Calculated properties

TaNb7N8 [Fmm2] by r2SCAN => mean density of states in a window of roughly ±0.4 eV centred on E_F 0.091 states/eV per atom
GeSi7 [P-43m], neutral Ge_i, 32-atom cell, Ge-rich growth conditions by PBE => defect formation energy 3.78 eV
B19′ TiNi, (010)-oriented surface, t_film = 9.9 Å by PET-OMat-S (machine-learned potential) => surface energy per unit area 2.05 J/m²
TiHf3C4 [R-3m], (11-20)-oriented surface, t_film = 8.0 Å by PBE => vacuum work function 3.71 eV
AlTa [R-3m], neutral v_Al, 32-atom cell, Ta-rich growth conditions by PBE (remark: doubtful) => defect formation energy 2.38 eV
γ-GaSe [R3m], neutral Se interstitial, 28-atom cell, Se-rich by SevenNet-0+D3(BJ) (machine-learned potential) => defect formation energy 0.64 eV
8H-SiC [P63mc], N_C (site 1 of 4), 12.5% N substitution by HSE06 => calculated largest gap near E_F 1.575 eV, calculated highest occupied to lowest unoccupied eigenvalue gap 0.000 eV [measured: undoped SiC (8H, P63mc): band gap = 2.86 eV (indirect, exciton gap)]
PtNiGe2 [P21/m], (010) surface, 7.2 Å film by PBEsol => surface energy per unit area 1.54 J/m²